Computed values

Task: estimate the HSE06 on r2SCAN geometries result for an O atom (bonded to 3 Zn; 2.81 Å from the defect) at an O vacancy with two H 4.1 and 4.2 Å away (charge 0; as two H on metals; the missing O was bonded to 4 In; the metals nearest to the vacant site are In at 2.3 Å, In at 2.6 Å, In at 2.6 Å, In at 2.8 Å and Zn at 3.0 Å) in amorphous In-Zn-O with In:Zn = 1:2 (remark: such values missed their lab check; a learned potential made the glass).
Answer: quadrupole coupling C_Q of ¹⁷O 3.72 MHz

Q: What does r2SCAN give for an O atom (bonded to 1 Ga and 3 Zn; 3.31 Å from the defect) at an O vacancy with one H 2.8 Å away (charge -1; as H on metal; the missing O was bonded to 2 Ga and 1 Zn; the metals nearest to the vacant site are Ga at 1.5 Å, Zn at 1.9 Å, Ga at 2.1 Å, Zn at 3.3 Å and Ga at 3.4 Å) in amorphous Ga-Zn oxide (Ga:Zn = 1:1) (remark: such values missed their lab check; a learned potential made the glass; metals trap two of the electrons)?
A: The quadrupole coupling C_Q of ¹⁷O is -3.27 MHz and the field-gradient asymmetry η is 0.65.